Formula	Case	Theory	Remark	⁶⁷Zn quadrupolar coupling constant C_Q [MHz]
low-density amorphous structure of InGaZnO4 at 4.75 grams per cubic centimetre	Zn atom (bonded to 3 O; to 4 O without the defect; 3.05 Å from the defect) at an O vacancy holding one H (charge -1; as H on metal; the missing O was bonded to 1 In and 3 Zn; nearest metals Zn at 1.7 Å, In at 2.0 Å, Zn at 2.3 Å, Zn at 3.1 Å and Zn at 3.2 Å)	HSE06 on r²SCAN geometries	such values missed their lab check; a learned potential made the glass; it may ionize in a larger cell; metals trap two of the electrons, and in HSE06 such forms are almost never as stable as charge +1	49.8